{"formula": "cobalt disilicide", "sg": "Fm-3m, #225", "case": "cobalt-site silver", "xc": "r²SCAN", "remark": "not checked against measurements", "formation energy relative to the most stable Ag site in the extreme Co-rich limit, where a native defect has zero formation energy [eV]": 0.00, "formation energy relative to the most stable Ag site in the extreme Si-rich limit, where a native defect has zero formation energy [eV]": 0.00, "defect formation energy relative to the lowest-energy Ag site, with chemical potentials halfway between their extremes [eV]": 0.00}
{"formula": "copper dialuminide", "sg": "I4/mcm, #140", "case": "aluminum-site silver", "xc": "RPBE", "remark": "not checked against measurements", "formation energy relative to the most stable Ag site in the extreme Cu-rich limit, where a native defect has zero formation energy [eV]": 0.00, "formation energy relative to the most stable Ag site in the extreme Al-rich limit, where a native defect has zero formation energy [eV]": 0.41, "defect formation energy relative to the lowest-energy Ag site, with chemical potentials halfway between their extremes [eV]": 0.00}
{"formula": "titanium disilicide", "sg": "Fddd, #70", "case": "silicon-site silver, a < b < c", "xc": "PBEsol", "remark": "not checked against measurements", "formation energy relative to the most stable Ag site in the extreme Ti-rich limit, where a native defect has zero formation energy [eV]": 0.00, "formation energy relative to the most stable Ag site in the extreme Si-rich limit, where a native defect has zero formation energy [eV]": 3.31, "defect formation energy relative to the lowest-energy Ag site, with chemical potentials halfway between their extremes [eV]": 0.66}
{"formula": "moly disilicide", "sg": "I4/mmm, #139", "case": "silicon-site silver", "xc": "r²SCAN", "remark": "not checked against measurements; may not be converged with the cell's size", "formation energy relative to the most stable Ag site in the extreme Mo-rich limit, where a native defect has zero formation energy [eV]": 0.00, "formation energy relative to the most stable Ag site in the extreme Si-rich limit, where a native defect has zero formation energy [eV]": 3.78, "defect formation energy relative to the lowest-energy Ag site, with chemical potentials halfway between their extremes [eV]": 0.00}